DFT results

Q: What does r²SCAN give for N on O's site in amorphous In-Ga-Zn oxide (In:Ga:Zn = 4:2:3) (at an O site originally bonded to Ga at 1.88 Å, Zn at 2.05 Å, Zn at 2.06 Å, In at 2.41 Å, Fermi level at the conduction band minimum, against ½N2 and ½O2) (remark: a learned potential made the glass; not checked against measurements, and a related check on crystals missed; one site in one model)?
A: The formation energy of the defect in the +1 charge state is 5.49 eV and the formation energy of the defect in the -1 charge state is 3.51 eV.

Task: estimate the r2SCAN+rVV10//rev-vdW-DF2 result for CHCHC on the Co/Si-terminated (100) surface of CoSi (remark: the same calculation in rev-vdW-DF2 missed its lab check; the slab's lower magnetic state isn't used).
Answer: reaction energy of formation from gaseous CH₄ and gaseous H₂ 4.02 eV